First-principles data

With r²SCAN, we obtain for La2Pt3Si5 (Ibam) a density of states at the Fermi level of 0.27 per eV per atom. Calculations on monoclinic PtY4PSe2 (P2/m) with r²SCAN yield an average Bader volume per Y atom of 15.5 Å³, an average Bader volume per Pt atom of 34.2 Å³, an average Bader volume per P atom of 31.1 Å³ and an average Bader volume per Se atom of 32.5 Å³. With r2SCAN+rVV10, we obtain for rhombohedral IrTlK2Br6 (R-3) a computed min. direct gap of 1.93 eV and a computed band gap including spin-orbit coupling of 1.50 eV. Calculations on rhombohedral Cu2Pd7Sr3 (R-3m) with r²SCAN yield a C_abs/V of a small sphere in water (400–700 nm) of 18 μm²/μm³ and a C_abs/V of a small sphere in water (700–1350 nm) of 4.3 μm²/μm³. Calculations on cubic perovskite CsYbF3 (Pm-3m) with r²SCAN yield a real part of the dielectric constant at a wavelength of 633 nm of 3.6 and a dielectric loss factor ε″ at 633 nm wavelength of 1.3. With r2SCAN+U, we obtain for monoclinic PuCuAg2O6 (C2/m) a N(EF) with SOC of 0.29 per eV per atom. With r²SCAN, we obtain for Ir3Te2Se4 (C2/m) an occupation n_5d per Ir atom of 7.8, an Ir 5d-band center vs. EF (occupied states) of -3.22 eV, an occupation n_5s per Te atom of 1.8, a Te 5s-band center vs. EF (occupied states) of -12.68 eV, an occupation n_5p per Te atom of 3.9 and a Te 5p-band center vs. EF (occupied states) of -4.68 eV. With r²SCAN, we obtain for orthorhombic Pt2NiSc2 (Immm) an electric field gradient Vzz at Sc of -2.84 ×10²¹ V/m², an asymmetry parameter η of the Sc EFG tensor of 0.03, a magnitude of CQ(Sc) of 15.1 MHz, a highest zero-field quadrupole resonance frequency of the Sc nuclei of 3.24 MHz, an electric field gradient Vzz at Ni of 4.66 ×10²¹ V/m² and an asymmetry parameter η of the Ni EFG tensor of 0.20. With r²SCAN, we obtain for ScFeAl (Amm2) (remark: metallic, and in good metals electrons carry most of the heat) a B/G ratio of 1.48, a longitudinal wave speed cL of 6.69 km s⁻¹, a sound velocity vT (shear mode) of 3.99 km s⁻¹, a mean acoustic wave velocity of 4.42 km s⁻¹, a Debye temperature (ΘD) of 520 K and a minimal lattice thermal conductivity (k_min) of 1.3 W/(m K). With r²SCAN, we obtain for Ba8MgGa2 (Imm2) a volume per atom of 45.7 Å³ per atom. With r²SCAN, we obtain for monoclinic UMn2Li3Se6 (C2/m) a local magnetic moment on Mn of 4.39 Bohr magnetons and a local magnetic moment on U of 1.56 Bohr magnetons. With HSE, we obtain for hexagonal Mn2AcH6 (P6/mmm) a computed E_gap of 0.00 eV. With r²SCAN, we obtain for orthorhombic Zn5La6Sb (Cmmm) a La–Zn nearest-neighbor distance of 3.13 Å and a La–Sb nearest-neighbor distance of 3.29 Å. With HSE, we obtain for monoclinic C12H12AgNO3S (P21) a computed E_gap of 3.88 eV. Calculations on monoclinic Ga2Au2Ag5 (C2/m) with r²SCAN yield a bulk elastic modulus of 99 GPa. Calculations on orthorhombic Sc3CSb (Cmmm) with r²SCAN yield an ε2^inter(3 eV) of 13 and an ε2^inter(5 eV) of 9.9.